First-principles data

antipolar Pbca polymorph of HfO$_{2}$ with zirconium on 25% of the metal sites (each cation plane normal to the polar phase's b axis filled before the adjacent one is started), stress-free, Hf24Zr8O64 cell; HSE06 on r2SCAN+rVV10 geometries (remark: not checked against measurements); highest filled level relative to the polar Pca21 phase's (aligned at the anions): -0.12 eV; lowest empty level relative to the polar Pca21 phase's (aligned at the anions): -0.10 eV
Ge-substituted ZrO$_{2}$ in the antipolar orthorhombic Pbca structure (3.12% of cation sites) with uncompensated vacancies on 3.12% of the O sublattice, stress-free, one quasi-random Zr31GeO62 cell; HSE06 on r2SCAN+rVV10 geometries (remark: not checked against measurements); highest filled level relative to the polar Pca21 phase's (aligned at the anions): 0.53 eV; lowest empty level relative to the polar Pca21 phase's (aligned at the anions): -0.06 eV
ZrO$_{2}$:Yb (6.25 cat%) in the monoclinic P21/c phase with compensating V_O on 1.56% of sites, stress-free, one quasi-random Zr30Yb2O63 cell; HSE06 on r2SCAN+rVV10 geometries (remark: not checked against measurements; 4f levels left out); highest filled level relative to the polar Pca21 phase's (aligned at the anions): -0.01 eV; lowest empty level relative to the polar Pca21 phase's (aligned at the anions): 0.16 eV
Fe:HfO$_{2}$ in the non-polar Pbcn phase, with Fe on 12.5% of cation sites and compensating V_O on 3.12% of O sites, stress-free, one quasi-random Hf28Fe4O62 cell; HSE06 on r2SCAN+rVV10 geometries (remark: not checked against measurements); highest filled level relative to the polar Pca21 phase's (aligned at the anions): -0.14 eV; lowest empty level relative to the polar Pca21 phase's (aligned at the anions): 0.15 eV
HfO$_{2}$ + 9.38 at.% Mg (cation basis), orthorhombic Pbca, antipolar, with 4.69% of O sites empty to balance the dopant charge, stress-free, one quasi-random Hf29Mg3O61 cell; HSE06 on r2SCAN+rVV10 geometries (remark: not checked against measurements); highest filled level relative to the polar Pca21 phase's (aligned at the anions): -0.21 eV; lowest empty level relative to the polar Pca21 phase's (aligned at the anions): 0.33 eV
tetragonal (P42/nmc) HfO$_{2}$:Y with Y at a cation-site fraction of 18.8% and compensating V_O at an O-site fraction of 4.69%, stress-free, one quasi-random Hf26Y6O61 cell; HSE06 on r2SCAN+rVV10 geometries (remark: not checked against measurements; the polar phase is strongly distorted; the tetragonal cell is distorted, and is tetragonal only on average; nearer to cubic than to tetragonal); highest filled level relative to the polar Pca21 phase's (aligned at the anions): 0.05 eV; lowest empty level relative to the polar Pca21 phase's (aligned at the anions): 0.36 eV
Ge-doped tetragonal Hf$_{0.5}$Zr$_{0.5}$O$_{2}$ (P42/nmc) with 6.25% of the cation sites substituted, stress-free, one quasi-random Hf15Zr15Ge2O64 cell; HSE06 on r2SCAN+rVV10 geometries (remark: not checked against measurements); highest filled level relative to the polar Pca21 phase's (aligned at the anions): -0.08 eV; lowest empty level relative to the polar Pca21 phase's (aligned at the anions): 0.31 eV
Ti-doped tetragonal ZrO$_{2}$ (P42/nmc) with 3.12% of the cation sites substituted, stress-free, one quasi-random Zr31TiO64 cell; HSE06 on r2SCAN+rVV10 geometries (remark: not checked against measurements); highest filled level relative to the polar Pca21 phase's (aligned at the anions): -0.16 eV; lowest empty level relative to the polar Pca21 phase's (aligned at the anions): 0.35 eV
tetragonal (P42/nmc) Hf$_{0.5}$Zr$_{0.5}$O$_{2}$:Sc with Sc at a cation-site fraction of 12.5% and compensating V_O at an O-site fraction of 3.12%, stress-free, one quasi-random Hf14Zr14Sc4O62 cell; HSE06 on r2SCAN+rVV10 geometries (remark: not checked against measurements); highest filled level relative to the polar Pca21 phase's (aligned at the anions): -0.08 eV; lowest empty level relative to the polar Pca21 phase's (aligned at the anions): 0.39 eV
La/Mo co-doped orthorhombic Pbcn HfO$_{2}$ with 6.25% La and 3.12% Mo on the cation sites, stress-free, one quasi-random Hf29La2MoO64 cell; HSE06 on r2SCAN+rVV10 geometries (remark: not checked against measurements); highest filled level relative to the polar Pca21 phase's (aligned at the anions): -0.25 eV; lowest empty level relative to the polar Pca21 phase's (aligned at the anions): 0.24 eV
monoclinic (P21/c) HfO2 with Cd on 9.38% of the cation sites and compensating vacancies on 4.69% of the O sites, stress-free, one quasi-random Hf29Cd3O61 cell; HSE06 on r2SCAN+rVV10 geometries (remark: not checked against measurements); highest filled level relative to the polar Pca21 phase's (aligned at the anions): -0.12 eV; lowest empty level relative to the polar Pca21 phase's (aligned at the anions): 0.10 eV
monoclinic (P21/c) ZrO2 with La on 12.5% of the cation sites and compensating vacancies on 3.12% of the O sites, with the dopants filling adjacent cation planes in turn, normal to the polar phase's a axis, stress-free, Zr28La4O62 cell; HSE06 on r2SCAN+rVV10 geometries (remark: not checked against measurements; a more distorted form of the stress-free polar phase is lower); highest filled level relative to the polar Pca21 phase's (aligned at the anions): -0.13 eV; lowest empty level relative to the polar Pca21 phase's (aligned at the anions): -0.43 eV
HfO$_{2}$ in the orthorhombic Pbcn structure with 75% Zr substitution on the cation sublattice, stress-free, one quasi-random Zr24Hf8O64 cell; HSE06 on r2SCAN+rVV10 geometries (remark: not checked against measurements); highest filled level relative to the polar Pca21 phase's (aligned at the anions): -0.40 eV; lowest empty level relative to the polar Pca21 phase's (aligned at the anions): 0.24 eV
antipolar Pbca phase of Hf$_{0.5}$Zr$_{0.5}$O$_{2}$ with 12.5% of the cations replaced by La, another 6.25% by Si and 3.12% of the O atoms removed for charge compensation, stress-free, one quasi-random Hf13Zr13La4Si2O62 cell; HSE06 on r2SCAN+rVV10 geometries (remark: not checked against measurements); highest filled level relative to the polar Pca21 phase's (aligned at the anions): -0.16 eV; lowest empty level relative to the polar Pca21 phase's (aligned at the anions): -0.10 eV
monoclinic (P21/c) ZrO$_{2}$ with Ge on 6.25% of cation sites, the dopants filling adjacent cation planes in turn, normal to the polar phase's b axis, stress-free, Zr30Ge2O64 cell; HSE06 on r2SCAN+rVV10 geometries (remark: not checked against measurements); highest filled level relative to the polar Pca21 phase's (aligned at the anions): 0.02 eV; lowest empty level relative to the polar Pca21 phase's (aligned at the anions): -0.31 eV
In,Nb co-doped antipolar orthorhombic Pbca ZrO$_{2}$ with 12.5% In and 12.5% Nb on the cation sites, stress-free, one quasi-random Zr24In4Nb4O64 cell; HSE06 on r2SCAN+rVV10 geometries (remark: not checked against measurements); highest filled level relative to the polar Pca21 phase's (aligned at the anions): -0.04 eV; lowest empty level relative to the polar Pca21 phase's (aligned at the anions): -0.10 eV
tetragonal ZrO$_{2}$ in P42/nmc with Ce on 12.5% of cation sites, dopants filling adjacent cation planes in sequence, normal to c of the polar phase, stress-free, Zr28Ce4O64 cell; HSE06 on r2SCAN+rVV10 geometries (remark: not checked against measurements); highest filled level relative to the polar Pca21 phase's (aligned at the anions): -0.18 eV; lowest empty level relative to the polar Pca21 phase's (aligned at the anions): 0.01 eV
tetragonal (P42/nmc) HfO$_{2}$ co-doped with 12.5 at.% Sc and 12.5 at.% Ta (cation basis), stress-free, one quasi-random Hf24Sc4Ta4O64 cell; HSE06 on r2SCAN+rVV10 geometries (remark: not checked against measurements; the tetragonal cell is distorted, and is tetragonal only on average); highest filled level relative to the polar Pca21 phase's (aligned at the anions): -0.07 eV; lowest empty level relative to the polar Pca21 phase's (aligned at the anions): 0.14 eV
antipolar Pbca polymorph of Hf$_{0.5}$Zr$_{0.5}$O$_{2}$ containing 12.5% niobium in its cation sublattice and 6.25% nitrogen in its anion sublattice, stress-free, one quasi-random Hf14Zr14Nb4O60N4 cell; HSE06 on r2SCAN+rVV10 geometries (remark: not checked against measurements); highest filled level relative to the polar Pca21 phase's (aligned at the anions): 0.12 eV; lowest empty level relative to the polar Pca21 phase's (aligned at the anions): -0.08 eV
antipolar Pbca polymorph of ZrO$_{2}$ containing 3.12% yttrium in its cation sublattice and 1.56% fluorine in its anion sublattice, stress-free, one quasi-random Zr31YO63F cell; HSE06 on r2SCAN+rVV10 geometries (remark: not checked against measurements); highest filled level relative to the polar Pca21 phase's (aligned at the anions): -0.12 eV; lowest empty level relative to the polar Pca21 phase's (aligned at the anions): -0.18 eV
antipolar orthorhombic (Pbca) ZrO2 with Y on 12.5% of the cation sites and compensating vacancies on 3.12% of the O sites, with the dopants clustered on neighbouring sites, stress-free, Zr28Y4O62 cell; HSE06 on r2SCAN+rVV10 geometries (remark: not checked against measurements; the polar phase is strongly distorted); highest filled level relative to the polar Pca21 phase's (aligned at the anions): 0.01 eV; lowest empty level relative to the polar Pca21 phase's (aligned at the anions): -0.04 eV
Sn-substituted Hf$_{0.5}$Zr$_{0.5}$O$_{2}$ in the antipolar orthorhombic Pbca structure (6.25% of cation sites) with uncompensated vacancies on 3.12% of the O sublattice, stress-free, one quasi-random Hf15Zr15Sn2O62 cell; HSE06 on r2SCAN+rVV10 geometries (remark: not checked against measurements); highest filled level relative to the polar Pca21 phase's (aligned at the anions): -0.04 eV; lowest empty level relative to the polar Pca21 phase's (aligned at the anions): 0.07 eV
Hf$_{0.5}$Zr$_{0.5}$O$_{2}$ + 18.8 at.% Dy (cation basis), orthorhombic Pbca, antipolar, with 4.69% of O sites empty to balance the dopant charge, stress-free, one quasi-random Hf13Zr13Dy6O61 cell; HSE06 on r2SCAN+rVV10 geometries (remark: not checked against measurements; the polar phase is strongly distorted; a more distorted form of the stress-free polar phase is lower; the antipolar phase is strongly distorted; a more distorted form of the stress-free antipolar phase is lower; 4f levels left out); highest filled level relative to the polar Pca21 phase's (aligned at the anions): 0.10 eV; lowest empty level relative to the polar Pca21 phase's (aligned at the anions): 0.16 eV
tetragonal (P42/nmc) HfO$_{2}$ co-doped with 3.12 at.% In and 3.12 at.% Ta (cation basis), stress-free, one quasi-random Hf30InTaO64 cell; HSE06 on r2SCAN+rVV10 geometries (remark: not checked against measurements); highest filled level relative to the polar Pca21 phase's (aligned at the anions): -0.12 eV; lowest empty level relative to the polar Pca21 phase's (aligned at the anions): 0.18 eV
antipolar Pbca polymorph of ZrO$_{2}$ containing 12.5% niobium in its cation sublattice and 6.25% nitrogen in its anion sublattice, stress-free, one quasi-random Zr28Nb4O60N4 cell; HSE06 on r2SCAN+rVV10 geometries (remark: not checked against measurements); highest filled level relative to the polar Pca21 phase's (aligned at the anions): 0.12 eV; lowest empty level relative to the polar Pca21 phase's (aligned at the anions): -0.10 eV
tetragonal (P42/nmc) Hf0.5Zr0.5O2 with La on 3.12% of the cation sites, Y on 3.12% of the cation sites and compensating vacancies on 1.56% of the O sites, stress-free, one quasi-random Hf15Zr15LaYO63 cell; HSE06 on r2SCAN+rVV10 geometries (remark: not checked against measurements; the tetragonal cell is distorted, and is tetragonal only on average); highest filled level relative to the polar Pca21 phase's (aligned at the anions): -0.05 eV; lowest empty level relative to the polar Pca21 phase's (aligned at the anions): 0.63 eV
silicon-doped HfO$_{2}$, antipolar orthorhombic phase (Pbca), dopant concentration 3.12% of cation sites, stress-free, one quasi-random Hf31SiO64 cell; HSE06 on r2SCAN+rVV10 geometries (remark: not checked against measurements); highest filled level relative to the polar Pca21 phase's (aligned at the anions): 0.09 eV; lowest empty level relative to the polar Pca21 phase's (aligned at the anions): -0.33 eV
antipolar orthorhombic (Pbca) HfO2 with Al on 3.12% of the cation sites, Sc on 3.12% of the cation sites and compensating vacancies on 1.56% of the O sites, stress-free, one quasi-random Hf30AlScO63 cell; HSE06 on r2SCAN+rVV10 geometries (remark: not checked against measurements); highest filled level relative to the polar Pca21 phase's (aligned at the anions): -0.05 eV; lowest empty level relative to the polar Pca21 phase's (aligned at the anions): 0.05 eV
antipolar orthorhombic (Pbca) Hf0.5Zr0.5O2 with Sn on 18.8% of the cation sites, stress-free, one quasi-random Hf13Zr13Sn6O64 cell; HSE06 on r2SCAN+rVV10 geometries (remark: not checked against measurements); highest filled level relative to the polar Pca21 phase's (aligned at the anions): -0.10 eV; lowest empty level relative to the polar Pca21 phase's (aligned at the anions): -0.16 eV
tetragonal (P42/nmc) Hf0.5Zr0.5O2 with Si on 9.38% of the cation sites, stress-free, one quasi-random Zr15Hf14Si3O64 cell; HSE06 on r2SCAN+rVV10 geometries (remark: not checked against measurements; the tetragonal cell is distorted, and is tetragonal only on average); highest filled level relative to the polar Pca21 phase's (aligned at the anions): -0.14 eV; lowest empty level relative to the polar Pca21 phase's (aligned at the anions): 0.20 eV
tetragonal (P42/nmc) ZrO$_{2}$ co-doped with 3.12 at.% In and 3.12 at.% Ta (cation basis), stress-free, one quasi-random Zr30InTaO64 cell; HSE06 on r2SCAN+rVV10 geometries (remark: not checked against measurements); highest filled level relative to the polar Pca21 phase's (aligned at the anions): -0.17 eV; lowest empty level relative to the polar Pca21 phase's (aligned at the anions): 0.14 eV
Hf$_{0.5}$Zr$_{0.5}$O$_{2}$ + 6.25 at.% Ni (cation basis), orthorhombic Pbca, antipolar, with 3.12% of O sites empty to balance the dopant charge, stress-free, one quasi-random Hf15Zr15Ni2O62 cell; HSE06 on r2SCAN+rVV10 geometries (remark: not checked against measurements); highest filled level relative to the polar Pca21 phase's (aligned at the anions): -0.15 eV; lowest empty level relative to the polar Pca21 phase's (aligned at the anions): -0.23 eV